Computed values

cubic BN (F-43m) with C on 1.56% of the N sites (1.3×10²¹ cm⁻³) (periodic array of neutral dopants, at the undoped r2SCAN lattice, site symmetry 3m, no spin-orbit coupling) was studied in HSE06 on r2SCAN geometries (remark: not checked against measurements; another form is close in energy, and other methods may prefer it), where its projection of the CBM state onto C equals 0.5 % and its conduction band edge spin splitting (minority minus majority) equals 0.008 eV.
Within r²SCAN, Fe at the Si position in sinoite (disilicon dinitride oxide) (net spin 4 μB at charge 0 and 5 μB at charge -1) (remark: such values missed their lab check) is found to have a PL band width W(0 K) for electron capture by the 0 state of 0.57 eV.
Within r²SCAN, F on O's site in amorphous Ga-Zn oxide (Ga:Zn = 1:5) (at an O site originally bonded to Ga at 1.80 Å, Zn at 1.89 Å, Zn at 1.98 Å) (remark: a learned potential made the glass; not checked against measurements; one site in one model) is found to have a Fermi level, counted upwards from the conduction band minimum, at which the ion takes two electrons and parts into a neutral O vacancy and a distant ion (charge +1) of 0.61 eV.
F on O's site next to N on O's site in anatase TiO2 [I41/amd] (charge 0, Cs symmetry, atom: the defect's N, with 3 Ti as neighbours) was studied in r²SCAN, where its on-site force constant along the stiffest axis (all other atoms fixed) equals 29.4 eV/Å², its middle eigenvalue of the on-site force-constant matrix with all other atoms held fixed equals 18.7 eV/Å² and its self-force constant along the softest principal axis with the rest of the lattice frozen equals 6.49 eV/Å².
Ga_Si substitutional defect at a 90° Shockley partial with Si core in silicon carbide (SiC) [F4̄3m, cubic] (Burgers vector 1/6⟨112⟩, line along ⟨110⟩, glide plane (111), core structure: glide set, with the double-period reconstruction, one defect per 12.3 Å of line) was studied in r²SCAN (remark: this method missed its lab check in Si), where its defect–dislocation interaction energy at E_F = E_g/2 above the VBM, attraction counted as positive, charge +1 at the core and -1 in bulk equals 0.90 eV, its segregation energy to the dislocation for charge state 0, sign chosen so that positive means attraction equals 1.44 eV and its segregation energy to the dislocation for charge state -1, sign chosen so that positive means attraction equals 0.59 eV.
Within r²SCAN, cleavage through a sheet of Zr on Ru sites in the (0001) plane of Ru [P63/mmc] (3.95 Zr per nm² or 1 per 4 primitive cells of the plane, neutral cell, cut between atomic planes 2.13 Å apart, with Zr in the crystal before cleaving) is found to have a net Bader charge of zirconium of 1.57 e, a closest Zr-Ru contact of 2.704 Å and an expansion perpendicular to the sheet of 0.13 Å.
Within rev-vdW-DF2 with HSE06 band edges, Hf at the Ga position in AlGaSb₂ [P4̄m2, tetragonal] (an ordered alloy, with the pure elements as reservoirs) (remark: not checked against measurements) is found to have a defect formation energy E^f for a mid-gap Fermi level of 1.45 eV and a most stable charge state with the Fermi level at midgap of 1 e.
Within PBEsol, monoclinic (P21/c) ZrO2 with Mg on 3.12% of the cation sites and Nb on 6.25% of the cation sites (stress-free, one quasi-random Zr29Nb2MgO64 cell) (remark: not checked against measurements) is found to have an energy referenced to the polar Pca21 structure of -50.7 meV per formula unit.
Within PBE0-D3(BJ) on r2SCAN+rVV10 geometries, the reaction Si-Si + HBr → Si-Br + H-Si of one molecule with one Si-Si bond in hydrogenated a-Si containing 10 atomic percent hydrogen (represented by H₁₂Si₁₀₈) (mean over 3 typical bonds) (remark: the same calculation in r2SCAN+rVV10 missed its lab check on reaction energies; a learned potential made the glass; some cells of the glass have a lower form; many such bonds gave no path; at some sites the attacked bond doesn't fully break) is found to have an energy of reaction from the separated gas molecule and glass, negative when energetically favored of 1.28 eV.
Within HSE06, interstitial Ta in zinc-blende GaAs [F-43m] (charge +1, spin 1, about C3v symmetry, nucleus: As with 4 Ga at 2.45 to 2.59 Å and 1 Ta at 2.89 Å, 2.89 Å from the atom with the most spin, mean of 3 alike) is found to have an arsenic-75 quadrupolar coupling constant C_Q of 46.0 MHz, a η_EFG of 0.60, a spin-up minus spin-down electron count in the atom's Voronoi cell of 0.037 electrons, a PAW-sphere s spin population of the atom of -0.001 electrons, a PAW-sphere p spin population of the atom of 0.003 electrons and a d contribution to the site's PAW-sphere spin magnetisation of 0.003 electrons.
A N interstitial paired with Zr at the Hf position in m-hafnium oxide (charge 0, spin 1/2, about C1 symmetry, nucleus: O with 3 Hf at 2.15 to 2.24 Å and 1 Zr at 2.27 Å, 2.76 Å from the atom with the most spin) was studied in DD-PBE0 on HSE06 geometries (remark: this charge is never the stable one), where its a_iso(¹⁷O) equals -14.2 MHz, its anisotropic ¹⁷O hyperfine coupling constant b (A∥ = a + 2b) equals -5.01 MHz, its e²qQ/h for ¹⁷O equals -0.68 MHz and its spin-up minus spin-down electron count in the atom's Voronoi cell equals 0.030 electrons.
Within r2SCAN-D4//ωB97X-D3(BJ), the gas-phase ion-pair formation e⁻ + Mo(CO)(NH3) → Mo(NH3)⁻ (as loosely held pieces) + CO⁺ + e⁻ (remark: not checked against measurements) is found to have a minimum energy thermochemically required for the reaction at 0 K of 15.10 eV.
The band of the scissor of OH2 bonded to Y (one mode per cell) at the reacting site after the step Y-O-H* + HfCl4 → Y-O-HfCl3* + HCl (earlier: YCp3 binds at O-H and loses Cp as CpH, then H2O replaces the grafted group's Cp with OH, releasing CpH (twice)) on α-cristobalite SiO2(101) with 4.9 single silanols per nm² (1.6 nm² cell) was studied in PBEsol (remark: such values missed their lab check in r2SCAN+rVV10; another conformer than in r2SCAN+rVV10; one OH had gained or lost an atom beforehand, which the equation doesn't show; the product may have lower forms), where its harmonic wavenumber equals 1572 cm^-1.
Within HSE06, Zr on Al's site next to interstitial N in wurtzite AlN [P63mc] (charge +1, spin 1/2, about C1 symmetry, nucleus: Al with 4 N at 1.85 to 1.87 Å, 2.7 Å from the atom with the most spin) is found to have a ²⁷Al quadrupolar coupling constant of 8.67 MHz, a η_EFG of 0.50, a spin-up minus spin-down electron count in the atom's Voronoi cell of 0.026 electrons, a PAW-sphere s spin population of the atom of 0.007 electrons, a PAW-sphere p spin population of the atom of 0.015 electrons and a d contribution to the site's PAW-sphere spin magnetisation of 0.007 electrons.
An O atom (neighbours Zn at 1.86 Å (which has 4 O), In at 2.04 Å (6 O), In at 2.17 Å (5 O); 2.55 Å from the defect) at interstitial H (charge -1; as H on metal; nearest metals In at 1.9 Å, In at 2.0 Å, Zn at 2.8 Å, In at 2.9 Å and Zn at 3.1 Å) in amorphous indium zinc oxide with an atomic In:Zn ratio of 1:2 was studied in r²SCAN (remark: not checked against measurements; a learned potential made the glass; usually not the lowest form at this charge; without the cell's charged background, about 0.2 eV higher per unit of positive charge; with the core hole its sign may differ), where its initial-state O 1s core-level binding energy shift relative to the O average in the defect-free film equals -0.54 eV and its O 1s binding energy shift in the initial-state approximation, relative to the same atom without the defect equals -0.87 eV.
a regular Si atom (as a self-trapping site) near the interface of amorphous HfO2 on amorphous SiO2 (2.9 Å into the amorphous SiO2 from interface 1, at a site bonded to 4 O) was studied in r²SCAN (remark: one site in one model; one charge is only metastable; a nearby site is lower; not converged with the cell's size; the same calculation in HSE06 missed its lab check), where its ε(0/-2) − E_VBM, a-HfO₂ equals 5.18 eV and its ε(-1/-2) − E_VBM, a-HfO₂ equals 5.01 eV.
Within PBE0-D4//rev-vdW-DF2, solid Fe(C8H7)(C5H5) (C8H7 has SMILES CC#Cc1ccc[cH-]1) (molecular crystal, space group P-1, 4 formula units per primitive cell) (remark: the same calculation in rev-vdW-DF2 missed its lab check on differences between like compounds; melting and decomposition are ignored; this method overstates metal-organics' vapor pressures, on average over tenfold) is found to have a log10 vapour pressure (Pa) at 25 °C of 1.0, a log10 vapour pressure (Pa) at 75 °C of 3.1, a log10 vapour pressure (Pa) at 125 °C of 4.7 and a solid–vapour equilibrium temperature at 1 Torr of 323 K.
Within PW6B95-D3(BJ)//ωB97X-D3(BJ), an intermediate of the gas-phase ligand exchange Hf(N(CH3)2)3Cp + AlH3 → HfH(N(CH3)2)3 + AlH2Cp (singlet, with both the old and the new bonds) (remark: not checked against measurements) is found to have a relative enthalpy at 298 K (vs. separated reactants) of -28.0 kJ/mol.
Within CCSD(T)//ωB97X-D3(BJ), the gas-phase dissociative electron attachment e⁻ + GaF3(OMe2) → GaF2(OMe2)⁻ (as loosely held pieces) + F (remark: not checked against measurements) is found to have a minimum energy thermochemically required for the reaction at 0 K of 3.36 eV.
Within HSE06, an Ag interstitial in rutile germanium dioxide (in the lowest form on its migration path) (remark: a rival form or path lies close; not checked against measurements) is found to have a lowest eigenvalue of the elastic dipole tensor in charge state +1, with the Fermi level at the VBM (positive for lattice expansion) of 17.2 eV, a middle of the three eigenvalues of the elastic dipole P, charge state q = +1, Fermi level pinned at the VBM, P > 0 for expansion of 35.7 eV and an elastic dipole tensor, max. principal value (q = +1, E_F at VBM, > 0 for expansion) of 35.7 eV.
Within r2SCAN ΔSCF on HSE06 geometries, a Zn atom (bonded to 1 H at 1.63 Å and 3 O at 1.97 to 2.03 Å; bonded to the added H; 5.9 Å into the amorphous InGaZnO4 from the interface) at an O vacancy with added 2 H (charge +2; 6.8 Å into the amorphous InGaZnO4 from the interface) in a stack of amorphous InGaZnO₄ with an amorphous Al₂O₃ overlayer (remark: atoms' shifts narrowly missed their lab check; one small model of the interface; includes a wider rearrangement of the stack; atoms move off their sites) is found to have a Zn 2p core-level shift relative to the same atom in the defect-free structure of 0.44 eV.
Within rev-vdW-DF2, an adatom of Pd on free-standing monolayer 1T-HfSe2 (remark: not checked against measurements) is found to have a neutral-state formation energy with face-centred cubic palladium as the reference phase of 0.66 eV.
An O atom (bonded to 1 In, 1 Ga and 2 Zn; 3.24 Å from the defect) at an O vacancy holding one H (charge -1; as H on metal; the missing O was bonded to 1 In, 1 Ga and 2 Zn; nearest metals Ga at 1.5 Å, Zn at 1.9 Å, In at 2.0 Å, Zn at 2.7 Å and Zn at 2.8 Å) in amorphous In-Ga-Zn-O (In:Ga:Zn = 5:1:6) was studied in r²SCAN (remark: such values missed their lab check; a learned potential made the glass; it may ionize in a larger cell; metals trap two of the electrons, and in HSE06 such forms are almost never as stable as charge +1), where its ¹⁷O NMR quadrupolar coupling parameter C_Q equals -3.43 MHz and its quadrupolar asymmetry equals 0.66.
the reaction Al(dmap)(CH3)* → Al(dmap)* + CH3* on Al-terminated NiAl(100) (dmap: 1-dimethylamino-2-propoxide) was studied in harmonic transition-state theory on RPBE//rev-vdW-DF2 (remark: no saddle was found on the path), where its log10 of the rate constant of the forward reaction in s⁻¹ at 200 °C equals 9.0, its log10 of the rate constant of the forward reaction in s⁻¹ at 300 °C equals 9.7, its log10 of the rate constant of the forward reaction in s⁻¹ at 400 °C equals 10.2 and its log10 of the backward rate constant in site⁻¹ s⁻¹ at 300 °C and unit coverages equals 5.0.
Nb substituting for one W atom at a depth of 3.1 Å in W(100) was studied in BEEF-vdW on rescaled rev-vdW-DF2 geometries (remark: the same calculation in rev-vdW-DF2 missed its lab check on pure metals), where its formation energy of substitutional Nb on the W site (referenced to the elemental solids) equals -0.31 eV and its ΔE_seg (this site minus the equivalent site at 4.6 Å depth) equals -0.13 eV.
Within r2SCAN on r2SCAN+rVV10 geometries, the reaction Al-N + NH3 → Al-NH2 + H-N of one molecule with one Al-N bond in amorphous Al3O3N (at one 1.92 Å bond picked as typical, with the attacked Al bonded to 2 O and 2 N, and the leaving N to 4 Al at angles of 100°, 101° and 113° to the bond) (remark: barely checked against measurements; a learned potential made the glass; other bonds change too; probably about 0.2 eV too low, to judge by coupled cluster on molecules; the search is unsure in glasses with a metal; includes the molecule's move from another atom, where it may react more easily) is found to have a reaction barrier measured from the molecule's most stable state beside the bond of 1.94 eV.
The band of the Si-H stretch of SiH bonded to three Si (4 modes per cell) beside the reacting site before the step BCl3(g) → BCl2* + Cl* (at two bonded surface atoms (bare Si and bare Si)) on otherwise H-covered Si(110) (1.3 nm² cell) was studied in rev-vdW-DF2 (remark: not checked against measurements), where its absolute IR intensity A per cell (E-field perpendicular to the surface) equals 37 km/mol.
A neutral As atom on C's site in H-covered diamond(111) (0.88 nm² cell) was studied in r2SCAN+rVV10 (remark: a carrier lies partly on the slab's underside; its electronic state is in doubt), where its Bader charge of As in the second atomic layer equals 1.59 e, its net atomic charge of As from Bader analysis, third layer equals 1.65 e, its As Bader charge (4th atomic layer) equals 1.71 e and its Bader charge of the As atom (in the eighth atomic layer) equals 1.72 e.
an isolated Ti adatom on Cu(110) under 1.5% biaxial compressive strain was studied in r2SCAN+rVV10 (remark: this method missed its lab check on metal adatoms), where its adatom adsorption energy, E_ads = E(slab+atom) − E(slab) − E(atom) equals -3.909 eV.
Within r2SCAN+rVV10//rev-vdW-DF2, SiH2I2 adsorbed on Ni-terminated δ-Ni2Si(100) (axes b < a < c) precovered with 5.7 I per nm² (1.05 nm² cell) (remark: the same calculation in rev-vdW-DF2 missed its lab check on clean surfaces; an adsorbed state may be short-lived; an adsorbate has partly split; it may split as it lands) is found to have a ΔE_ads relative to the clean surface (positive = weaker adsorption) of 1.71 eV.
The recoil ejection of O from the surface of initially bare Al(110), then modified (added O: 26.7 per nm²) (kick along the outward normal to the O atom, which has 2 O-Al bonds to the surface and is outermost, 0.90 nm² cell at 0 K) was studied in r²SCAN, where its mean d_O-Al to the surface prior to the kick equals 1.69 Å, its QTAIM charge of the kicked O atom prior to the kick equals -1.61 e and its mean Bader charge on the bonded Al neighbors before the kick equals 2.46 e.
the gas-phase protolysis TaH3Cp2 + HCl → TaH3CpCl + CpH was studied in r2SCAN-D4//ωB97X-D3(BJ) (remark: the same calculation in ωB97M-V missed its lab check on activation energies), where its enthalpy barrier at 298 K with respect to the free reactants on the singlet potential energy surface equals 149.0 kJ/mol.